Simulation summary

## WHf3Se8 (space group Pmm2), Br substituting for Se (site 2 of 4), 1 in 16
PBE+D3(BJ) results
energy of substitution: -0.66 eV

## BP (boron phosphide) (space group P63/mmc), 2D form, 2 monolayers
rev-vdW-DF2 results
cleavage energy Ecl: 0.39 J/m²

## Bi3SbTe6 (space group Cm), 2D form, layer number N = 1
r2SCAN+D3(BJ) results
⟨dNN⟩: 3.050 Å
separation of the outermost nuclei along the surface normal: 7.524 Å
cell parameter a: 4.341 Å
unit cell dimension b: 7.536 Å

## LuYPCl (space group R3m)
PET-OMAD-S (machine-learned potential) results
remark: doubtful: it relaxed to a cell whose proportions differ from the given one's by over 8%; without LO-TO splitting
top zone-centre optical mode: 351 cm⁻¹

## Ta2PdSe6 (space group C2/m), 2D form, layer number N = 1
rev-vdW-DF2 results
⟨dNN⟩: 2.540 Å
separation of the outermost nuclei along the surface normal: 3.933 Å
cell parameter a: 3.377 Å
unit cell dimension b: 18.95 Å

## Mg2BiSbN4 (space group I-4m2)
DFT-r2SCAN results
mean density of states in a window of roughly ±0.4 eV centred on EF: 0.167 states/eV per atom

## ordered In0.25Ga0.25Sc0.5N (space group P3m1), substitutional Si impurity at the Ga site, 1/4 substitution
DFT-PBEsol results
cell parameter a: 3.429 Å
c lattice constant: 10.74 Å
average of the 4 shortest interatomic distances from the doping site: 1.825 Å
relative change in volume per atom: -0.273 %

## Mn3Ir (space group P63/mmc), (0001) facet, 6.0 Å thick film
DFT-PBE results
remark: doubtful
WF: 5.01 eV

## Ba2SbI (space group P3m1), neutral antisite Sb on the I sublattice, 36-atom host supercell
DFT-PBEsol results
total spin moment ms of the cell: 2 μB

## SnSi5C6 (space group P3m1), substitutional P impurity at the Si site (site 5 of 5), 1/15 substitution
MACE-MPA-0 (machine-learned potential) results
energy of substitution: 1.40 eV

## ordered Hf0.5Zr0.5 (space group P-6m2), (11-20) facet, 7.9 Å thick film
DFT-r2SCAN results
WF: 3.12 eV

## HfSSe (space group Cm), neutral vacant Se site (site 3 of 3), 27 atoms per supercell, pure elements as reference
PBE+D3(BJ) results
defect formation energy: 3.48 eV